{"compound": "Pb4SnSe2Te3", "space_group": "R3m", "method": "GFN1-xTB (tight binding)", "lowest zone-center optical phonon frequency (negative if imaginary) [1/cm]": 12.21}
{"compound": "Ba₂RhPdSn₄", "space_group": "Amm2", "system": "-3% (100) biaxial strain", "method": "DFT-r2SCAN", "total energy per atom referenced to zero strain [meV atom⁻¹]": 12.10, "average in-plane stress (σxx + σyy)/2 (tensile > 0) [GPa]": -2.333}
{"compound": "MoCr₄Ga", "space_group": "F4̄3m", "method": "DFT-r2SCAN", "ρ_calc [g/cm^3]": 8.195, "average nearest-neighbor distance [Å]": 2.508, "a [Å]": 6.716, "⟨dNN⟩ (Ga site, 16-fold coordination) [Å]": 2.815}
{"compound": "Ti₂VIr₂CoAl₂", "space_group": "P4̄m2", "system": "P4̄m2-type order, 33% pairs of dissimilar atoms", "method": "DFT-PBEsol", "theoretical E_gap [eV]": 0.0}
{"compound": "bismuth oxysulfide (Bi₂O₂S)", "space_group": "Pnnm", "system": "under 1.5 GPa pressure", "method": "DFT-PBEsol", "mean atomic volume [Å³/atom]": 17}
{"compound": "Sc₂MnNi₃", "space_group": "Cmmm", "system": "+1.6% strain applied along the [001] axis", "method": "WC", "magnetic moment per atom [Bohr magnetons per atom]": 0.7}
{"compound": "Sr₃In₂O₆", "space_group": "I4/mmm", "method": "HLE16", "mean electronic dielectric constant ε∞": 3.446, "static refractive index n(0) averaged over directions": 1.856, "birefringence Δn (ne − no)": -0.056}
{"compound": "Hf₄GaS₈", "space_group": "F4̄3m", "method": "BLYP", "mean atomic volume [Å³/atom]": 25}